Q: What does PBEsol give for 2D NbOBr<sub>2</sub> (monolayer, NbOI<sub>2</sub> prototype) (at +2% biaxial strain, relaxed from a polar start) (remark: not checked against measurements)?
A: The lattice constant along the metal-oxygen chain axis is 3.941 Å, the lattice constant along the halogen-bridged axis is 7.105 Å, the thickness between its outer atomic planes is 4.13 Å, the metal dimerization (long minus short metal-metal distance across the halogen bridges) is 1.013 Å, the in-plane 2D polarization is 181 pC/m and the effective charge of a metal atom over its polar displacement is 9.4 e.

Q: What does r2SCAN give for NbOI<sub>2</sub>-type monolayer NbOI<sub>2</sub> (at -4% biaxial strain, relaxed from a polar start) (remark: not checked against measurements; it has no polar well)?
A: The lattice constant along the metal-oxygen chain axis is 3.759 Å, the lattice constant along the halogen-bridged axis is 7.248 Å, the thickness between its outer atomic planes is 4.66 Å, the metal dimerization (long minus short metal-metal distance across the halogen bridges) is 1.200 Å, the 2D stress along the metal-oxygen chain axis (positive if tensile) is -8.36 N/m and the 2D stress along the halogen-bridged axis (positive if tensile) is -3.43 N/m.

Task: estimate the r²SCAN+rVV10 result for an NbOI2-type monolayer of NbOCl2 (at -4% biaxial strain, relaxed from a polar start) (remark: not checked against measurements; it has no polar well).
Answer: lattice constant along the metal-oxygen chain axis 3.711 Å, lattice constant along the halogen-bridged axis 6.413 Å, thickness between its outer atomic planes 3.95 Å, metal dimerization (long minus short metal-metal distance across the halogen bridges) 0.698 Å, 2D stress along the metal-oxygen chain axis (positive if tensile) -7.07 N/m and 2D stress along the halogen-bridged axis (positive if tensile) -3.28 N/m